Simulation summary

At the r2SCAN+D3(BJ) level, zinc metasilicate ilmenite (at 2.5 GPa) shows a calculated band gap of 4.95 eV.

According to DSH, SrCdBiF (P4/nmm) (+2% uniaxial strain along [110], other dimensions held) has a calculated band gap of 0.97 eV.

At the TASK level, ZnGa2PbN4 (Pmm2) shows a calculated band gap of 0.00 eV.

According to mTASK, Rb2I2BrCl (Cm) (+1.12% shear strain between [001] and [010]) has a calculated band gap of 3.03 eV.

According to hybrid DFT (HSE06), In5GaP5As (P3m1) has a calculated band gap of 0.95 eV.

At the HSE06+D3(BJ) level, ZrMo2Se8 (P-3m1) shows a calculated band gap of 0.51 eV.

According to DD-RSH-CAM, ScSbSe3 (P2_1/m) has a calculated band gap of 1.19 eV.

At the HSE03 level, Mg3La2Ag (Pmm2) shows a calculated band gap of 0.00 eV.

At the hybrid DFT (HSE06) level, ZrAg2In4 (P4/mmm) shows a calculated band gap of 0.00 eV.

According to hybrid DFT (HSE06), In2AlP2As (Cm) has a calculated band gap of 1.63 eV.

At the hybrid DFT (HSE06) level, Na3InI2Cl4 (P-1) shows a calculated band gap of 3.11 eV.

According to optB88-vdW, IST (In3SbTe2) (Immm) has a calculated band gap of 0.00 eV.

According to hybrid DFT (HSE06), GaSb4P2As3 (I-4m2) has a calculated band gap of 0.00 eV.

According to r2SCAN+SOC, MoPdGe (P-62m) has a calculated band gap of 0.00 eV.

According to DFT (LDA), TeAsCl (P6_3mc) has a calculated band gap of 1.07 eV.

According to hybrid DFT (HSE06), KRbNa2S2 (P4mm) has a calculated band gap of 3.39 eV.